First-principles data

InTi4Se8 (R-3m)
functional: r²SCAN+rVV10
maximum ρλ over the transport axes: 142 ×10⁻¹⁶ Ω m²

YRh2Al5 (Immm)
functional: r2SCAN meta-GGA
maximum ρλ over the transport axes: 18.5 ×10⁻¹⁶ Ω m²

Sc5CBi2Sb (P4/mmm)
functional: r2SCAN meta-GGA
maximum ρλ over the transport axes: 43.8 ×10⁻¹⁶ Ω m²
spin polarization of the current: 17 %

hexagonal ErAgPb (P-62m)
functional: r2SCAN meta-GGA
maximum ρλ over the transport axes: 132 ×10⁻¹⁶ Ω m²

tetragonal MnRu3Al4 (I4/mmm)
functional: r2SCAN meta-GGA
maximum ρλ over the transport axes: 15.6 ×10⁻¹⁶ Ω m²

La2Fe2Ni15 (R-3m)
functional: r2SCAN meta-GGA
maximum ρλ over the transport axes: 18.2 ×10⁻¹⁶ Ω m²
spin polarization of the current: 55 %

orthorhombic Ba2PtAu3 (Pmm2)
functional: r2SCAN meta-GGA
maximum ρλ over the transport axes: 52.4 ×10⁻¹⁶ Ω m²

TiVCu4In2 (P4/mmm)
functional: r2SCAN meta-GGA
maximum ρλ over the transport axes: 38.1 ×10⁻¹⁶ Ω m²

tetragonal La2Pt2Te (I4/mmm)
functional: r²SCAN+rVV10
maximum ρλ over the transport axes: 49.6 ×10⁻¹⁶ Ω m²

hexagonal ZrTa2AlC2 (P6_3/mmc)
functional: r2SCAN meta-GGA
maximum ρλ over the transport axes: 50.3 ×10⁻¹⁶ Ω m²

tetragonal ErNi4P2 (P4_2/mnm)
functional: r2SCAN meta-GGA
maximum ρλ over the transport axes: 19.7 ×10⁻¹⁶ Ω m²

monoclinic Ba3Mg7Pt4 (C2/m)
functional: r2SCAN meta-GGA
maximum ρλ over the transport axes: 34.5 ×10⁻¹⁶ Ω m²